First-principles data

formula  symmetry  system  theory  remark  result
monoclinic HfO2(001) on amorphous SiO2  -  O atom (bonded to 3 Hf at 2.05 to 2.14 Å; 0.4 Å from the defect's centre; 3.2 Å into the monoclinic HfO2 from the interface) at an O vacancy (charge +2; 3.5 Å into the monoclinic HfO2 from the interface) in a stack  HSE06 ΔSCF  atoms' shifts narrowly missed their lab check; one small model of the interface; atoms move off their sites; the defect has rebonded away from its first site  O 1s XPS peak shift on the binding-energy scale, measured from the mean position inside the defect-free monoclinic-phase HfO2 0.74 eV
WCl6 on Si-terminated tetragonal WSi2(112) with 7.2 preadsorbed H atoms per nm²  -  A = 1.24 nm²  rev-vdW-DF2  this method missed its lab check on clean surfaces; the layer rearranges into a higher form than its reference, and a lower one may exist; a ligand has nearly left the adsorbed molecule  adsorbate binding energy (negative = attractive) -1.91 eV
gas-phase dissociative ionization e⁻ + LaCl2(OSiMe3) → LaCl2 + OSiMe3⁺ (rearranged) + 2 e⁻  -  -  CCSD(T)//ωB97X-D3(BJ)  not checked against measurements  thermodynamic energy threshold E_thr at 0 K 11.88 eV
clean TiO2-terminated tetragonal SrTiO3(001) surface after substitution of 7.4 O nm⁻² by 2 Cl each  -  cell area 1.21 nm²  r2SCAN+rVV10  a rebuilt layer, which a real surface needn't reach  mean Bader charge before the modification, lifted surface Sr bonded to 5 Cl of the added atoms 1.62 e; mean Bader charge of lifted surface Sr bonded to 5 Cl from the added atoms, after modification 1.66 e; initial mean length of the Sr–O back bonds that survive modification, for surface Sr that ends up lifted and bonded to 5 added Cl 2.691 angstrom; mean d(Sr–O) of intact back bonds after modification (lifted surface Sr bearing 5 added Cl) 2.597 angstrom
amorphous In-Ga-Zn oxide (In:Ga:Zn = 1:2:1)  -  O atom (bonded to 2 Ga and 1 Zn; 3.10 Å from the defect) at interstitial H (charge -1; as H on metal; nearest metals Ga at 1.6 Å, Ga at 2.7 Å, Zn at 2.7 Å, Zn at 3.0 Å and Zn at 3.3 Å)  LAK on r2SCAN geometries  such values missed their lab check; a learned potential made the glass; usually not the lowest form at this charge  ¹⁷O quadrupolar coupling constant C_Q 4.61 MHz
α-cristobalite SiO2(101) with 4.9 single Si-OH groups per nm²  -  reaction O-SiMe3* + Zr(NMe2)4 → O-Zr(NMe2)3* + SiMe3(NMe2) (inhibitor's displacement; following O-H* + SiMe3(NMe2) → O-SiMe3* + HNMe2; the grafted Si is bonded to one O of the surface), surface supercell of 1.63 nm²  rev-vdW-DF2//r2SCAN+rVV10  not checked against measurements  ΔE_ads before reaction (negative if bound) -0.89 eV; E_rxn at the most stable site found (separated products vs. separated reactants) -0.78 eV
decomposition of surface-bound CH3CH2OH to surface-bound CH3CH2O and H on Ru(0001) with 4.9 coadsorbed C2H5 per nm²  -  A = 1.02 nm²  rev-vdW-DF2  this method missed its lab check on clean surfaces' barriers; the layer has a lower arrangement that the search missed; the layer rearranges into a lower form than its reference; the search may have missed a lower arrangement of the layer; any barrier to entering the layer is left out  apparent activation energy relative to the gas-phase reactant -0.17 eV
wurtzite AlN  -  Zn–Ca defect pair (Zn_Al–Ca_Al), charge 0, spin 1, about C1 symmetry, nucleus: Al with 4 N at 1.86 to 1.88 Å, 5.32 Å from the atom with the most spin  r2SCAN on HSE06 geometries  -  ²⁷Al quadrupolar coupling constant -3.48 MHz; Voronoi spin population of the atom -0.003 electrons
anatase TiO2 (I41/amd) doped with Ta on 1.56% of the Ti sites (4.6×10²⁰ cm⁻³)  -  periodic dopants in the neutral charge state, lattice vectors of the r2SCAN-relaxed undoped host, spin-orbit effects omitted  LAK on r2SCAN geometries  not checked against measurements  ε_F − ε_c for the undoped host with a jellium background at matched electron concentration 0.206 eV
bare wurtzite ZnO(10-10)  -  surface Zn atom (bonded to 3 O, and to Br of the adsorbate; level with the adsorbate-free surface's top heavy atom; Zn-O 1.89 to 1.99 Å, Zn-adsorbate Br 2.59 Å) beside reacted HBr (split into Br (on Zn) and H (on O)), coverage 0.75 per nm²  HSE06 ΔSCF on r2SCAN+rVV10 geometries  its lab check passed, but had no case like this; its calibration, in a metal, may not carry over; other products may be lower  Zn 2p3/2 binding energy (referenced to the vacuum level of the adsorbate-free surface, calibrated to one measured line) 1026.50 eV
a-Ga-Zn-O (cation ratio Ga:Zn = 1:5)  -  O atom (bonded to 1 Ga and 3 Zn at 1.87 to 2.12 Å), defect-free, melt-quenched sample 5  DFT (r2SCAN)  such values missed their lab check; a learned potential made the glass  ¹⁷O quadrupolar coupling constant C_Q -3.02 MHz; quadrupole asymmetry parameter η 0.66
rutile TiO2  P42/mnm  vacancy–Mg defect pair (V_O–Mg_Ti), charge -1, spin 1/2, about C1 symmetry, nucleus: O with 3 Ti at 1.88 to 2.04 Å, 2.04 Å from the atom with the most spin, mean of 2 alike  hybrid DFT (HSE06)  -  ¹⁷O isotropic hyperfine coupling constant 5.25 MHz; axial component of the ¹⁷O hyperfine tensor, (A∥ − A_iso)/2 -2.38 MHz; Voronoi spin population of the atom 0.015 electrons; spin-up minus spin-down s occupation in the atom's PAW sphere -0.001 electrons; p contribution to the site's PAW-sphere spin magnetisation -0.006 electrons
clean Al(111)  -  surface Al atom (bonded to 6 Al, and to Cl of the adsorbate; 0.4 Å above the adsorbate-free surface's top heavy atom) beside reacted SiHCl3 (split into Cl2HSi (on Al) and Cl (on Al)), surface coverage 0.91 nm⁻²  r2SCAN on r2SCAN+rVV10 geometries  other products may be lower  net Bader charge of the aluminum atom in the ground state 0.78 e; Bader charge of Al with the core hole (hole charge included) -0.45 e
otherwise Cl-covered Ge(001)-2×1  -  reaction SiH3Cl(g) → SiH2Cl* + H* (dissociative adsorption) at the two atoms of one dimer (bare Ge and bare Ge), 2.56 nm² cell  r2SCAN+rVV10  -  TS distance between the Si and Ge atoms that become bonded 2.73 angstrom; TS distance between the H and Ge atoms that become bonded 1.64 angstrom; TS bond length of the Si–H bond that is cleaved 1.85 angstrom; minimum possible magnitude of the imaginary frequency at the saddle point 196 cm-1
cubic SiC  F-43m  Si-site Nb at the 30° C-core Shockley partial, Burgers vector 1/6⟨112⟩, line along ⟨110⟩, glide plane (111), core structure: glide set, with its core atoms paired along the line, one defect per 12.3 Å of line  DFT (r2SCAN)  -  d_min(Nb–X) in bulk, X = any neighboring atom, charge state +1 2.02 angstrom; Löwdin charge of Nb in the bulk, charge state +1 1.21 e
aqueous-phase Si–Sb bond cleavage of SiH2(OH)–SbH2 by the NH2O⁻ anion (cluster model of Si doped with Sb)  -  plus 3 explicit H2O, etchant conc. 1 M, proceeding associatively  r2SCAN-D4/SMD//B3LYP-D4  this method missed its lab check  Gibbs free energy of the reactant complex relative to the separated reactants at 25 °C -20.5 kJ/mol; first transition-state free energy referenced to the reactants at infinite separation (silicon–oxygen bond formation, 25 °C) 13.5 kJ/mol; relative free energy ΔG of the adduct IM1 at 25 °C (separated reactants taken as zero) -23.5 kJ/mol; Gibbs free energy of TS2 (Si–Sb bond cleavage) relative to the separated reactants at 25 °C -11.9 kJ/mol; free energy of intermediate 2, with the bond cleaved and a new group on the centre, relative to the isolated reactants at 25 °C -41.8 kJ/mol; Gibbs free energy of TS3 (H transfer) relative to the separated reactants at 25 °C -24.4 kJ/mol
aqueous reaction H3PO4 + Sc(OH)2(NHScF(OH)(H2O))(H2O) → ScF(OH)(OP(O)(OH)2)(H2O) + Sc(OH)2(NH2)(H2O)  -  in pure water, 1 M undissociated molecules, continuum solvation only  r2SCAN-D4/SMD//B3LYP-D4  checked against only a few measurements  ΔG_rxn at 25 °C -98.4 kJ/mol
superlattice of alternating (001) layers of perovskite SrTiO3 and SrHfO3  -  period of 3 and 1 cation planes, no applied stress, Pc, pseudocubic lattice vectors with a ≤ b  DFT (LDA)  not checked against measurements  unit-cell edge length a 3.899 angstrom; length of lattice vector b 3.899 angstrom; unit-cell dimension c 3.905 angstrom; volume per formula unit 59.36 Å³; average bond angle at anions shared by neighboring octahedra 166.4 °; maximum lattice angle deviation from 90° 0.1 °
a-Ga-Zn-O (cation ratio Ga:Zn = 1:2)  -  O atom (bonded to 1 Ga and 2 Zn; to 2 Ga and 2 Zn without the defect; 1.92 Å from the defect) at an O vacancy (charge +2; the missing O was bonded to 1 Ga and 3 Zn; nearest metals Zn at 2.3 Å, Zn at 2.4 Å, Zn at 2.7 Å, Ga at 3.0 Å and Ga at 3.5 Å)  DFT (r2SCAN)  not checked against measurements; a learned potential made the glass; without the cell's charged background, about 0.2 eV higher per unit of positive charge; with the core hole its sign may differ  ΔE_B(O 1s, initial state) with respect to the pristine-film O average 0.00 eV; initial-state ΔBE(O 1s) vs. the same atom without the defect 0.11 eV
clean Ir(111)  -  band of the Ir-H stretch of IrH bonded to 9 Ir (one mode per cell) at the reacting site after the step OH* → O* + H* (earlier: OH is adsorbed alone), simulation cell of 1.0 nm²  DFT (PBEsol)  the product may have lower forms  mean length of the bonds involved in the stretch 1.598 angstrom
amorphous InGaZnO4 slab bearing 6.9 OH per square nanometer of surface  -  band of the bend of OH bonded to two Zn (one mode per cell) at the reacting site before the step O-H* + SiH3(NiPr2) → O-SiH3* + HNiPr2, simulation cell of 1.2 nm²  r2SCAN+rVV10  such values missed their lab check in r2SCAN+rVV10; one small patch, and a learned potential made the glass  harmonic frequency 769 cm-1; harmonic wavenumber after deuteration (H → D) 579 cm-1
rearranged form of bare monoclinic HfO2(001), then modified (O replaced by 2 Br: 0.9 per nm²)  -  recoil ejection of Hf from the surface, kick along the outward normal to the Hf atom, which has 5 Hf-O and 1 Hf-Br bonds to the surface and lies 1.92 Å below the highest atom, 1.06 nm² cell at 0 K  HSE06 on r2SCAN geometries  not checked against measurements  rigid dissociation energy for loss of neutral Hf (no atoms relaxed) 23.72 eV
gas-phase reaction Ta(CH3)2Cl2I + HI → Ta(CH3)Cl2I2 + CH4  -  -  transition-state theory with Eckart tunneling on ωB97M-V//ωB97X-D3(BJ)  this method missed its lab check on rates  log₁₀ reaction probability per collision (100 °C, high-pressure limit) -11.1; log₁₀ reaction probability per collision (200 °C, high-pressure limit) -9.8; log₁₀ reaction probability per collision (300 °C, high-pressure limit) -8.9; log₁₀ reaction probability per collision (400 °C, high-pressure limit) -8.2
an extra Mo atom in amorphous SrTiO3  -  charge +6, mean over cells' lowest sites  DFT (r2SCAN)  a learned potential made the glass  electrons lost by Mo according to Bader charge analysis 2.83 e; N↑ − N↓ 0.0 μ_B
TiO2 in the rutile structure with 4 Sb in place of Ti and 1 vacant Ti site for every 12 formula units  -  lowest arrangement found, stress-free, space group Pmm2, the ideal rutile cell's axes a ≤ b, single domain at 0 K and fixed strain  DFT (PBEsol)  the same calculation in r2SCAN+rVV10 missed its lab check; the rutile cell can't hold a distortion that may lower it; a very soft mode makes the permittivity uncertain along one axis; functionals disagree over twofold along one direction; the cell is polar, so this may be a frozen ferroelectric's response; its symmetry isn't settled; undoped rutile TiO2 comes out much too soft  lowest principal static dielectric constant 55.0; intermediate principal static dielectric constant 81.5; lower bound on the highest principal static permittivity 580
NiCl2(ads) → NiCl(ads) + Cl(ads) over Cl-precovered (6.9 per nm²) Ni/Si-terminated NiSi(111)  -  A = 1.16 nm²  optB88-vdW//rev-vdW-DF2  the same calculation in rev-vdW-DF2 missed its lab check on clean surfaces' barriers; the layer rearranges into a higher form than its reference, and a lower one may exist; the saddle has no imaginary mode on a rigid slab  E_a from the adsorbed reactant 0.52 eV; reverse activation barrier from the separately adsorbed products 1.03 eV
wurtzite GaN  P63mc  Mn–Be defect pair (Mn_Ga–Be_Ga), charge +1, spin 1, about Cs symmetry, nucleus: N with 1 Mn at 1.83 Å and 3 Ga at 2.02 to 2.04 Å, 1.83 Å from the atom with the most spin, mean of 2 alike  r2SCAN on HSE06 geometries  in a test radical the isotropic part was over 25% off the all-electron value  isotropic part of the nitrogen-14 hyperfine tensor -1.32 MHz; dipolar hyperfine coupling T of ¹⁴N (A∥ = A_iso + 2T) -1.53 MHz
(100)-oriented Si0.5Ge0.5 with a 2×1 surface whose dimer atoms each carry one H  -  etch step (*Si)GeH3 + *Ge-H → *Si + *Ge + GeH4(g) (GeH4 leaving, with a neighbour's H; once the site has reacted with 2 H2), Ge site, reactant r(Ge-H) = 1.53, 1.53, 1.54 Å and r(Ge-Si) = 2.40 Å, rupture of the 2.40 Å bond, A_cell = 1.22 nm²  r2SCAN+rVV10  this method missed its lab check on desorption; may include the relief of strain in an etched pit; one random arrangement of the alloy  ΔE for the reaction giving separated products 1.45 eV; desorption energy E_des of the volatile product 0.26 eV
ordered Hf0.5Zr0.5O2  Pc  C–C defect pair (C_O–C_O), polar orthorhombic phase, Hf and Zr in alternating (001) planes, charge state -1, S = 1/2, at the O site with 2 Hf and 2 Zr neighbours (mean 2.19 Å) and the O site with 2 Hf and 2 Zr neighbours (mean 2.19 Å), approximate C1 symmetry  DD-PBE0 on HSE06 geometries  this charge is never the stable one  integrated spin density summed over all C sites 0.60 electrons; integrated spin density summed over all Hf sites 0.24 electrons; integrated spin density summed over all O sites 0.14 electrons; integrated spin density summed over all Zr sites 0.02 electrons
bare RuAl(110)  -  ordered monolayer of the carboxylic acid C9H18O2 (R-COOH → RCOO* + ½ H2, R = octyl), 5.32 molecules per nm², 2 per cell  optB88-vdW on rev-vdW-DF2 geometries  not checked against measurements; r2SCAN+rVV10's magnetism here may be an artefact  energy change per molecule on reaction of the gas with the uncoated surface (negative if energy is released) -2.35 eV
CH4 adsorbed on Rh(100)  -  -  detailed balance with unit sticking on r2SCAN+rVV10//rev-vdW-DF2  the same calculation in rev-vdW-DF2 missed its lab check on binding energies  log10 of the thermal desorption rate constant k_des in s⁻¹ at 200 °C 10.3; log10 of the thermal desorption rate constant k_des in s⁻¹ at 300 °C 10.5; log10 of the thermal desorption rate constant k_des in s⁻¹ at 400 °C 10.7
Si(100)-(2×1), with one OH and one H on each dimer, and every OH on the same side of the row, after 3.4 exchanges per nm² of OH for Cl  -  one impact of a neutral 25 eV Ar atom, θ_i = 0°, b = 1.39 Å from Cl at +1.9 Å and 1.74 Å from Si at −0.1 Å relative to the top, T_slab = 0 K  r2SCAN molecular dynamics  not checked against measurements; one trajectory, not a mean  reflected Ar kinetic energy 1.67 eV; fraction of incident energy retained by the reflected Ar 6.7 %; final polar angle of the scattered Ar atom relative to the surface normal 40 °; deflection angle of the reflected Ar from its incoming direction 140 °